compound; symmetry; system; theory; result; lab value
cobalt rhodium oxide CoRh₃O₆; R3; -; DFT-r2SCAN; "density 7.67 g/cm³; energy above competing phases 30 meV/atom; cohesive energy 4.79 eV/atom"; -
Zr₃B₄S; P6₃/mmc; -; DFT-r2SCAN; "density 6.02 g/cm³; energy above competing phases 31 meV/atom; cohesive energy 6.83 eV/atom; states at Fermi level 0.12 per eV per atom"; -
platinum tin sulfide PtSnS₃; R3̄; -; r2SCAN+rVV10; "density 6.13 g/cm³; energy above competing phases 213 meV/atom; cohesive energy 4.09 eV/atom"; -
Lu₃B₅O₁₂; Pmna; -; DFT-r2SCAN; "density 7.08 g/cm³; energy above competing phases 0 meV/atom; cohesive energy 7.05 eV/atom"; -
LaScSiO; P4/nmm; -; DFT-r2SCAN; "density 4.35 g/cm³; energy above competing phases 248 meV/atom; cohesive energy 5.71 eV/atom"; -
Na2Sn2O3; I213; -; DFT-r2SCAN; "density 4.76 g/cm³; energy above competing phases 131 meV/atom; cohesive energy 3.97 eV/atom"; -
hafnium sulfide Hf₂S; P3̄m1; no spin; DFT-r2SCAN; "density 11.18 g/cm³; cohesive energy 6.41 eV/atom; states at Fermi level 0.242 per eV per atom"; Hf2S (P63/mmc): density = 11 g/cm³ (x-ray)
cuprite Cu₂O; -; -; r2SCAN+rVV10; "density 6.28 g/cm³; energy above competing phases 49 meV/atom; cohesive energy 4.19 eV/atom"; density = 6.14 g/cm³ (298 K), cohesive energy = 3.77 eV per atom (heats of formation)
magnesium beryllium oxide MgBe₂O₃; Cmc2₁; -; DFT-r2SCAN; "density 3.06 g/cm³; energy above competing phases 56 meV/atom; cohesive energy 5.89 eV/atom"; -
CrPO₄; Cmmm; -; r2SCAN+U; "density 4.76 g/cm³; energy above competing phases 294 meV/atom"; -
Mo₃P₂Te₂; R3m; -; r2SCAN+D4; "density 7.59 g/cm³; energy above competing phases 53 meV/atom; states at Fermi level 0.38 per eV per atom"; -
Sr-Pt-Cd compound Sr₄Pt₅Cd; C2/m; -; DFT-PBEsol; "density 10.29 g/cm³; states at Fermi level 0.45 per eV per atom"; -
RbBaYWO6; P4/nmm; -; DFT-r2SCAN; "density 6.68 g/cm³; energy above competing phases -8 meV/atom; cohesive energy 6.19 eV/atom"; -
Cu-Be-Zn compound Cu₃Be₂Zn; P4/mmm; -; DFT-r2SCAN; "density 7.21 g/cm³; cohesive energy 3.57 eV/atom; states at Fermi level 0.235 per eV per atom"; -
YbOs3PtSb12; R-3; -; DFT-r2SCAN; "density 9.67 g/cm³; energy above competing phases -5 meV/atom; cohesive energy 3.97 eV/atom"; -
Ge₁₀Te₃; Im3̄; -; r2SCAN+rVV10; "density 5.73 g/cm³; energy above competing phases 34 meV/atom; cohesive energy 3.69 eV/atom"; -
lanthanum aluminum iodide La₂AlI₃; P3̄m1; -; DFT-r2SCAN; "density 4.88 g/cm³; energy above competing phases 1 meV/atom; cohesive energy 3.94 eV/atom; states at Fermi level 0.21 per eV per atom"; -
Mn-Ru-Sn compound MnRuSn; P2₁/m; -; DFT-r2SCAN; "density 9.28 g/cm³; cohesive energy 4.38 eV/atom; states at Fermi level 0.495 per eV per atom"; -
strontium copper scandium telluride SrCuScTe₃; Cmcm; -; r2SCAN+rVV10; "density 5.83 g/cm³; energy above competing phases -7 meV/atom; cohesive energy 4.27 eV/atom"; -
cadmium manganese indium oxide CdMn₇In₁₆O₃₂; P4̄3m; -; r2SCAN+U; "density 6.34 g/cm³; energy above competing phases 1 meV/atom"; -
lead magnesium selenide Pb₄MgSe₅; C2/m; -; r2SCAN+rVV10; "density 7.60 g/cm³; energy above competing phases 29 meV/atom; cohesive energy 3.57 eV/atom"; -
strontium gold phosphide Sr₂AuP; Fm3̄m; -; r2SCAN+rVV10; "density 6.44 g/cm³; energy above competing phases 61 meV/atom; cohesive energy 3.85 eV/atom"; -
cadmium zinc hafnium nitride CdZnHf₂N₄; R3m; -; r2SCAN+rVV10; "density 9.17 g/cm³; energy above competing phases 148 meV/atom; cohesive energy 5.49 eV/atom"; -
Hg3S2O7; C2/c; -; rev-vdW-DF2; "density 6.20 g/cm³; energy above competing phases 42 meV/atom"; -
Cd₂AsP; P2₁2₁2₁; -; DFT-r2SCAN; "density 6.04 g/cm³; energy above competing phases 54 meV/atom; cohesive energy 2.23 eV/atom"; -
potassium zinc bismuth antimonide KZnBiSb; I4/mmm; -; DFT-r2SCAN; "density 5.58 g/cm³; energy above competing phases 92 meV/atom; cohesive energy 2.09 eV/atom; states at Fermi level 0.30 per eV per atom"; -
Sr2CdSb2; Cmc21; -; r2SCAN+rVV10; "density 5.28 g/cm³; energy above competing phases -22 meV/atom; cohesive energy 3.19 eV/atom"; -
AlBO₃; C2/c; -; DFT-r2SCAN; "density 3.81 g/cm³; energy above competing phases 51 meV/atom; cohesive energy 6.57 eV/atom"; -
BaCdGeS₄; Ama2; -; r2SCAN+rVV10; "density 4.05 g/cm³; energy above competing phases -16 meV/atom; cohesive energy 4.05 eV/atom"; BaCdGeS4 (orthorhombic, Fdd2): density = 3.96 g/cm³ (directly measured density)
calcium lanthanum yttrium telluride CaLaY₂Te₄; P4/mmm; -; DFT-PBEsol; "density 6.02 g/cm³; energy above competing phases 51 meV/atom; states at Fermi level 0.50 per eV per atom"; -
chalcopyrite BeSiN₂; -; -; DFT-r2SCAN; "density 3.25 g/cm³; energy above competing phases -141 meV/atom; cohesive energy 5.91 eV/atom"; BeSiN2 (wurtzite, P63mc): density = 3.12 g/cm³ (pycnometric)
NaFe2V3O8; P43212; -; r2SCAN+U; "density 4.58 g/cm³; energy above competing phases 22 meV/atom"; -